gas-phase ion-pair formation e⁻ + SnPhCl3 → SnCl3⁻ + Ph⁺ + e⁻; B2GP-PLYP-D3(BJ)//ωB97X-D3(BJ) (remark: not checked against measurements); thermochemical threshold energy at 0 K 7.41 eV
Rh on Pt's site in free-standing monolayer 1T-PtSe2; HSE06 (remark: a hybrid suits the metal reservoir poorly; a lower bound, as the guest's own compounds aren't counted; not checked against measurements); formation energy when neutral (Pt-rich, with Rh from fcc Rh) 0.54 eV; formation energy when neutral (Se-rich, with Rh from fcc Rh) -1.01 eV
orthorhombic Pca2_1 ZrO₂:Si with Si on 6.25% of cation sites and the dopants put into adjacent cation planes in turn, the planes normal to the polar phase's c axis, crossing pathway (O through the cation planes, via Pbcm), uniform ferroelectric switching in a Zr₃₀Si₂O₆₄ supercell at zero stress; HSE06 on r²SCAN+rVV10 geometries; calculated band gap (at the transition state) 4.8 eV
clean NiAl(110), surface Al atom (bonded to 6 Ni and 2 Al, and to O of the adsorbate; 0.2 Å above the adsorbate-free surface's top heavy atom) beside reacted MoOCl4 (split into Cl3MoO (on Al and Ni) and Cl (on Al and Ni)), coverage = 1.08/nm2; r²SCAN ΔSCF on r²SCAN+rVV10 geometries (remark: its lab check passed, but had no case like this; its calibration, in a metal, may not carry over; other products may be lower); core-level Al 2p3/2 binding energy (from the Fermi level, calibrated to one measured line) 72.94 eV
boron arsenide (space group #216), (112) antiphase boundary, average over two crystallographically distinct boundaries; PBEsol on r²SCAN geometries (remark: not checked against measurements); fault energy 691 mJ/m²
polar orthorhombic (Pca21) Hf0.5Zr0.5O2 with Al on 6.25% of the cation sites, Sc on 6.25% of the cation sites and compensating vacancies on 3.12% of the O sites, stress-free, one quasi-random Hf14Zr14Al2Sc2O62 cell, uniform polarization reversal with oxygen crossing the cation planes, through Pbcm; HSE06 on r²SCAN+rVV10 geometries (remark: not checked against measurements; a more distorted form of the stress-free polar phase is lower); switching barrier 160.0 meV per formula unit
B_Mo in Mo(100) (site depth 4.6 Å); BEEF-vdW on rescaled rev-vdW-DF2 geometries (remark: the same calculation in rev-vdW-DF2 missed its lab check on pure metals); substitution energy (B taken from gaseous BH3 minus 3/2 H2, Mo returned to solid Mo) 1.45 eV
gaseous NOI, name: iodooxonitrogen; ωB97M-V//ωB97X-D3(BJ); N 2p share of the extra electron's orbital in the fragmented anion 62 %; O 2p share of the extra electron's orbital in the fragmented anion 37 %; root-mean-square radius of the extra electron's orbital in the fragmented anion 1.1 Å
gaseous GeMe3(NHMe), name: trimethyl(methylamino)germane; ωB97X-D3(BJ); largest C-Ge-N angle 112 degrees
gas-phase reaction Co(acac)2 → Co(acac) + acac, acac: acetylacetonato; ωB97M(2)//PBE0-D3(BJ) (remark: not checked against measurements); bond dissociation enthalpy at 298 K 424.8 kJ/mol
antipolar orthorhombic (Pbca) Hf0.5Zr0.5O2 with Sc on 6.25% of the cation sites and compensating vacancies on 1.56% of the O sites, clamped to the polar phase's (111) plane at -3% biaxial strain, in its own lowest orientation, one quasi-random Hf15Zr15Sc2O63 cell; HSE06 on r²SCAN+rVV10 geometries (remark: not checked against measurements); highest filled level relative to the polar Pca21 film's (aligned at the anions) -0.09 eV; lowest empty level relative to the polar Pca21 film's (aligned at the anions) -0.09 eV
gas-phase dissociation SiCl2(OSiMe3) → SiCl(OSiMe3) + Cl; B2GP-PLYP-D3(BJ)//ωB97X-D3(BJ) (remark: not checked against measurements); bond dissociation energy at 0 K 2.79 eV
polar orthorhombic ZrO₂ with Ge substituting for 6.25% of the cations, (001) epitaxial film, -2% biaxial strain, alloy modeled by one Zr₃₀Ge₂O₆₄ SQS, polarization reversal of 32 formula units along the lowest path found without constraints; r2SCAN (remark: not checked against measurements; the path passes a structure below both polar states); switching barrier 6.9 meV per formula unit
clean (111) surface of Rh, reaction CoCp(CO)2 → Co(C5H5)(CO)* + CO* (dissociative adsorption), 0.99 nm² supercell; r²SCAN+rVV10 (remark: r2SCAN+rVV10's magnetism here may be an artefact); zero-point correction to the activation barrier (from the adsorbed state) -0.01 eV; zero-point correction to the transition-state energy (relative to the separated reactants) -0.04 eV; zero-point correction to the adsorption energy before reaction -0.03 eV; zero-point correction to the reaction energy (from the separated reactants to the product) -0.05 eV
XeF₂ adsorption on AlN(0001) covered by NH₂ on 0.75 and NH₃ on 0.25 of the top Al atoms, coverage 1.00 per nm², reacted: split into Xe (unbound), F (unbound) and F (on Al), 2 Xe-F bonds opened; HSE06-D3//r²SCAN+rVV10 (remark: not checked against measurements; the slab has an unscreened polarization field; other products may be lower); reactive adsorption energy from the gas (negative if exothermic) -4.56 eV
amorphous Si3N4 with 4.3 NH2 and 4.3 NH per nm², reaction [C2H3O2]* + HfCl4 → Cl* + [C2H3O2]HfCl3 at a full inhibitor layer of acetic acid (bound by AcOH + NH2* → C2H3O2* + NH3; 4.3 per nm²), less one molecule per cell,, 1.16 nm² cell, gas at 10 Pa; transition-state theory on optB88-vdW//r²SCAN+rVV10 (remark: not checked against measurements; its edge-sharing tetrahedra may be unusually reactive; one patch of a glass that a learned potential made; the slab has a lower form; with estimated vibrations); log10 of the rate constant of the reaction from the adsorbed state in s⁻¹ (250 °C) -9.6
gaseous CH2FCl⁻, doublet, in loosely held pieces, anion of: chlorofluoromethane; ωB97X-D3(BJ); shortest C-H distance 1.085 Å; C-F distance 1.359 Å; C-Cl distance 3.504 Å
low-density amorphous InGaZnO₄ (5.24 g/cm³), O atom (bonded to 2 In and 3 Zn; to 2 In and 2 Zn without the defect; 3.80 Å from the defect) at an O vacancy (charge +2; the missing O was bonded to 1 In, 1 Ga and 2 Zn; nearest metals In at 2.3 Å, Zn at 2.4 Å, Zn at 2.5 Å, Ga at 2.8 Å and Zn at 3.4 Å); HSE06 on r²SCAN geometries (remark: such values missed their lab check; a learned potential made the glass); quadrupole coupling C_Q of ¹⁷O -1.74 MHz
reaction Ti(N(CH3)2)4* → Ti(CH3NCH2)(N(CH3)2)3* + H* on Si-terminated C54-TiSi2(111); RPBE//rev-vdW-DF2 (remark: this method puts whole depositions too far uphill); reaction energy (each species adsorbed separately) 0.47 eV
HF₂⁻ attack on cluster-modeled low-k organosilicate (Si(OH)F₂-CH₃) in water with Si-C bond rupture, associative pathway, 3 additional explicit waters, etchant concentration 1 mol/L; ωB97M-V/SMD//B3LYP-D4 (remark: this method missed its lab check; the change with temperature is unreliable; B3LYP-D4 and ωB97M-V disagree, so the saddle may be misplaced); Gibbs energy barrier at 80 °C (largest rise from the reactants or any minimum reached first) 132.8 kJ/mol; log10 of the Eyring rate per bond in s⁻¹ (80 °C, 1 mol/L of etchant) -6.8
B1-phase AlN with Zn occupying 8.33% and V occupying 4.17% of cation sites, zero external stress, random alloy modelled by one Al₄₂Zn₄V₂N₄₈ SQS; HSE06 on r²SCAN+rVV10 geometries (remark: the same calculation in r2SCAN+rVV10 missed its lab check); energy relative to the wurtzite phase 350.8 meV per formula unit
polar orthorhombic Hf₀.₅Zr₀.₅O₂ with Si substituting for 3.12% of the cations, unstressed, a single quasi-random Zr₁₆Hf₁₅SiO₆₄ supercell, uniform P reversal in which polar and spacer layers trade places; LDA (remark: not checked against measurements); energy of the reversed state relative to the start, with the dopants left in place 1.2 meV per formula unit; spontaneous polarization (half the charge switched along c) 53.1 μC/cm²
brookite TiO2 with 1 Al for Ti and 1 Sb for Ti in 8 formula units, most stable configuration found, fully relaxed cell; LDA (remark: the same calculation in r2SCAN+rVV10 missed its lab check; these methods wrongly put other TiO2 phases below rutile; the brookite cell's phonons weren't tested); energy relative to the rutile phase 16.6 meV per formula unit
C₆H₉N₃O₂(aq) ⇌ H⁺(aq) + C₆H₈N₃O₂⁻(aq), ligand, in any protonation state: L-histidinate; ωB97M-V/SMD//B3LYP-D4 with 12 explicit outer waters plus a DLPNO-CCSD(T) correction found without them (remark: the method's mean absolute error on like measurements is 1.0 log units); pKa at 25 °C 10.5
surface reaction Zn(acac)(ads) → Zn(ads) + acac(ads) on Ru(0001), acac: acetylacetonate; harmonic transition-state theory on rev-vdW-DF2 (remark: this method missed its lab check on barriers; the saddle has no imaginary mode on a rigid slab); log10 of the forward rate constant in s⁻¹ (200 °C) 11.2; log10 of the forward rate constant in s⁻¹ (300 °C) 11.4; log10 of the forward rate constant in s⁻¹ (400 °C) 11.6; log10 of the backward rate constant in s⁻¹ (300 °C, per site at unit coverages) 9.2
3C-silicon carbide, La atom occupying a Si lattice site; r2SCAN (remark: this charge state isn't settled); Bader charge of the La atom (defect charge +2) 1.66 e; Bader charge of the La atom (defect charge +1) 1.61 e
CH₃CH₂CH₂ adsorbed on the Al/Sc-terminated Al₃Sc(111) surface; RPBE//rev-vdW-DF2 (remark: the same calculation in rev-vdW-DF2 missed its lab check); formation energy (against CH4(g) and H2(g)) 2.45 eV
polar orthorhombic (space group No. 29) ZrO₂ co-substituted with Ga (6.25% of cation sites) and Sc (6.25% of cation sites) plus compensating O-site vacancies (3.12% of O sites), zero external stress, random alloy modelled by one Zr₂₈Ga₂Sc₂O₆₂ SQS; r2SCAN (remark: not checked against measurements; the polar phase is strongly distorted); lattice constant a 5.271 Å; lattice constant b 5.079 Å; lattice constant c 5.095 Å
perovskite SrTiO3, (110) film at 0% biaxial strain, space group R3c; PBEsol (remark: not checked against measurements; its symmetry isn't settled); lowest zone-center optical phonon (20-atom cell, no LO-TO splitting) 23 cm-1; highest zone-center optical phonon (20-atom cell, no LO-TO splitting) 822 cm-1
an O vacancy with added F near the interface of amorphous Al2O3 on amorphous InGaZnO4, 0.2 Å into the amorphous InGaZnO4 from interface 1; r2SCAN (remark: one site in one model; a lower structure may be missing; not checked against measurements); binding energy (positive if bound) relative to a free F atom (Fermi level at the VBM of amorphous InGaZnO4) 3.85 eV; binding energy (positive if bound) relative to a free F atom (Fermi level at mid-gap of amorphous InGaZnO4) 4.60 eV; binding energy (positive if bound) relative to a free F atom (Fermi level at the CBM of amorphous InGaZnO4) 5.36 eV
gas-phase reaction Al(EtCp) → AlH + cyclo[C(CHCH3)CHCHCHCH]; optB88-vdW//PBE0-D3(BJ) (remark: the same calculation in ωB97M-V missed its lab check on main-group barriers; the saddle lies below the separated products); activation enthalpy at 298 K (one step) 179.5 kJ/mol
HfAl (space group #63), Hf-rich by 0.2 at.%; r²SCAN + dilute-defect thermodynamics (remark: this method missed its lab check on diffusion in compounds; a lower path may exist); effective activation energy at 300 °C of diffusion by the Al antisite-vacancy pair, formation plus migration (along c) 7.94 eV; effective activation energy at 300 °C of diffusion by the divacancy, formation plus migration (along c) 5.65 eV